Computed values

AcPtI, neutral I-on-Pt antisite in a sheet, 24-atom cell | DFT-r2SCAN (remark: doubtful) | workfunction 4.3 eV
Hf$_{2}$Ni$_{2}$Ga, (101)-oriented slab, about 12 Å thick (on the ordered crystal's own axes), with Fe for the outermost Ni | DFT-PBEsol | workfunction 3.6 eV
Sc$_{3}$NiAl$_{3}$Si$_{2}$, (10-10)-oriented slab, about 11 Å thick (on the ordered crystal's own axes), with Y for the outermost Sc | r²SCAN-L | workfunction 2.8 eV
CuGa$_{2}$AsTe$_{2}$, (100)-oriented slab, about 10 Å thick (on the ordered crystal's own axes), with Bi for the outermost As | DFT-PBEsol | workfunction 4.0 eV